Ge dangling bond (backed by two O and one Ge) with Sb in place of the Ge near the interface of GeO2 on Ge(001) (model 2), 1.2 Å deep in a-GeO₂, measured from interface 1 by hybrid DFT (HSE06) (remark: one site in one model; not checked against measurements) -> passivation reaction energy (negative if exothermic) exchanging atoms with rhombohedral Sb and Ge (Fermi level at mid-gap of Ge) -0.16 eV
O_2Ge≡Si• center near the SiO₂/Ge(001) interface, 1.1 Å into the amorphous SiO2 from interface 2, total charge 0, reaction: Si• + NH3 → Si-NH2 + H by LC-ωPBE (remark: one path at one site in one model; the bonds that change differ from those named; the released atom ends up bonded, not free; an end point may not be fully relaxed; more than one step, with one saddle converged; not checked against measurements) -> ETS relative to neutral DB + NH₃(g) 0.50 eV
zinc-blende GaAs (space group F-43m), Au on Ga's site, neutral, 2 unpaired electrons, 1e20 defects/cm³ by HSE06 (partly with r2SCAN force constants) + T-matrix and Boltzmann transport (remark: the same calculation in r2SCAN missed its lab check; leaves out scattering by the defect's spin or reorientation; rough, as its electronic state depends on the k-points) -> relative decrease in lattice thermal conductivity κL at 300 K 63 %, defect-induced thermal resistivity at 300 K 38 m K/kW
diffusion of the interstitial N along the coincidence interface of C54 TiSi2(001) with two sheets of graphene, matched at 1:4 surface cells, rotated by 0.1°, graphene strained by -2.8% and -3.4%, with a the shortest axis and c the longest by r2SCAN+rVV10 (remark: the same calculation in r2SCAN missed its lab check; an idealized interface) -> point-defect segregation energy from bulk TiSi₂ (negative if exothermic) -1.93 eV
amorphous oxide of In and Ga in the atomic ratio 3:1, O atom (bonded to 1 In and 2 Ga; 3.72 Å from the defect) at an O vacancy holding one H (charge +1; as H on metal; the missing O was bonded to 4 In; nearest metals In at 2.0 Å, In at 2.2 Å, In at 2.4 Å, In at 2.6 Å and In at 3.3 Å) by DFT (r2SCAN) (remark: such values missed their lab check; a learned potential made the glass) -> ¹⁷O NMR quadrupolar coupling parameter C_Q 2.59 MHz, asymmetry parameter η of the electric field gradient tensor 0.41
β-Si₃N₄(0001) with 6.0 NH₂/nm² and 6.0 NH/nm², then 2.7 HCl/nm² added, one impact of a neutral 25 eV Ar atom, incident along the normal, on a line that passes 1.67 Å from Cl 1.9 Å above the top and 1.51 Å from H 0.5 Å above the top, slab at 0 K by r2SCAN molecular dynamics (remark: not checked against measurements; a longer run might end differently; one trajectory, not a mean) -> residual broken-bond count in the slab 0.00
reaction Mo((CH3)3CN)(N(CH3)2)* → Mo(N(CH3)2)* + (CH3)3CN* on Mo/Si-terminated tetragonal MoSi2(110) by rev-vdW-DF2 (remark: this method puts whole depositions too far uphill) -> energy of reaction with all species adsorbed separately 0.39 eV
the aqueous cleavage of the Si-N bond of Si(NH2)(OH)2-N(SiH3)2 (a cluster model of silicon nitride) by H3PO4 with H3O⁺, 3 further explicit waters, etchant at 1 mol/L, its parts already together, associative path by ωB97M-V/SMD//B3LYP-D4 (remark: this method missed its lab check) -> electronic energy of the entrance-channel complex relative to the separated-reactant asymptote -93.8 kJ mol⁻¹, electronic energy change from the separated reactants to the first transition state (forming the Si-O bond) -89.7 kJ mol⁻¹, electronic energy of the first intermediate (adduct) relative to the separated reactants -105.9 kJ mol⁻¹, electronic energy of TS2 (2 H transfers) relative to the separated reactants -64.1 kJ mol⁻¹, ΔE_elec of INT2 (adduct) vs. separated reactants -117.1 kJ mol⁻¹, electronic energy of TS3 (Si-N bond cleavage) relative to the separated reactants -99.6 kJ mol⁻¹
thermal ALD of Ni onto the Ni(111) surface, NiCp2 pulse then O₂ pulse, doses: 10 Pa for 2 s then 100 Pa for 10 s, with 5 s purges by a mean-field microkinetic model on rev-vdW-DF2 (worse than guessing on published processes) (remark: this model missed its lab check; the growth of metal is probably false, as such processes give oxides; may miss an oxide, with no Hubbard U; the model has no sink for the precursor's carbon, so any that stays limits growth; saturation is unsure, as dense layers rebuild the surface; the precursor may go on decomposing, so the real window may end far lower; the film may be impure; the window has gaps) -> bottom of the ALD process temperature window, scan of 50–400 °C 50 °C
second transition state in the aqueous cleavage of the Si-C bond of SiF3-CH2F (a cluster model of a low-k film, as made or after a plasma) by water, 3 further explicit waters, in pure water, associative path; at this point: Si-C breaks and H transfer by ωB97M-V/SMD//B3LYP-D4 -> Wiberg bond order between the central Si and the leaving C 0.37, intrinsic atomic orbital (IAO) charge on the Si center 1.98 e, leaving C atom charge (IAO) -0.33 e
surface-bound SiF₂I₂ on (210)-oriented HfSi (silicon termination, axial lengths b < c < a) by optB88-vdW//rev-vdW-DF2 (remark: the same calculation in rev-vdW-DF2 missed its lab check on binding energies; an adsorbate has partly split) -> ΔG_ads (harmonic approximation, 200 °C, 10 Pa) -0.81 eV, ΔG_ads (harmonic approximation, 300 °C, 10 Pa) -0.55 eV, ΔG_ads (harmonic approximation, 400 °C, 10 Pa) -0.30 eV
zinc-blende Si₀.₅Ge₀.₅, silicon-site copper, an ordered alloy, charge -1, atom: Si with 4 Ge at 2.37 to 2.41 Å, 3.9 Å from the defect by PBEsol ΔSCF on r2SCAN geometries (remark: such values missed their lab check; the ground state's spin is unsure; one k-point can split like atoms by about 0.3 eV; the frozen core may make Si's shifts 10 to 20% too large; less sure, as charge may have moved towards the hole) -> Si 2p core-level shift relative to the perfect crystal -0.42 eV
the gas-phase reaction Os(CO)5 → Os(CO)4 + CO by a collision-limit estimate on ωB97M-V//PBE0-D3(BJ) (remark: not checked against measurements; may be wrong, to judge by measurements) -> upper limit of log10 k∞ (k∞ in s⁻¹) at 200 °C -0.7, upper limit of log10 k∞ (k∞ in s⁻¹) at 300 °C 2.6, upper limit of log10 k∞ (k∞ in s⁻¹) at 400 °C 4.9
bare Cu(110) slab, Mo atom (in ClMoO2; bonded to 2 O and Cl, and to 2 Cu of the surface) of the adsorbed product of the step MoO2Cl2 → MoO2Cl* + Cl*, coverage 0.93 × 10¹⁴ cm⁻² by PBEsol ΔSCF on r2SCAN+rVV10 geometries (remark: not checked against measurements; not fully relaxed in its magnetic state; the product may have lower forms; less sure for a transition metal in a compound) -> Mo 3d5/2 CLS (reference: Mo bonded to 2 O and 2 Cl in MoO₂Cl₂ gas, adsorbate-free surface WF added) -5.65 eV
hexagonal hafnium (space group P6₃/mmc, No. 194), cleavage along the (0001) plane, fracture between adjacent planes of atoms initially 2.52 Å apart by DFT (r2SCAN) (remark: r2SCAN probably overstates the clean faces' magnetism) -> rigid-body separation energy E_sep at a crack opening of 0.15 Å 0.064 J/m^2, rigid-body separation energy E_sep at a crack opening of 0.3 Å 0.232 J/m^2, rigid-body separation energy E_sep at a crack opening of 0.45 Å 0.474 J/m^2, rigid-body separation energy E_sep at a crack opening of 0.6 Å 0.761 J/m^2, rigid-body separation energy E_sep at a crack opening of 0.8 Å 1.182 J/m^2, rigid-body separation energy E_sep at a crack opening of 1.05 Å 1.716 J/m^2
quartz (silicon dioxide) (space group P3₂21, No. 154), interstitial fluorine, total magnetic moment 0 μB for q = +1 and 1 μB for q = 0, metastable configuration at q = +1 by HISS (remark: the same atoms are lower as another defect; one vibration describes it poorly; such values missed their lab check) -> effective harmonic phonon energy of the q = +1 potential energy curve in the +1/0 configuration coordinate diagram 45 meV, Huang–Rhys factor S for relaxation in charge state 0 from the geometry of charge state +1 220, effective harmonic phonon energy of the q = 0 potential energy curve in the +1/0 configuration coordinate diagram 27 meV, photoluminescence linewidth at 0 K for recombination of a conduction-band electron with the defect in charge state +1 1.18 eV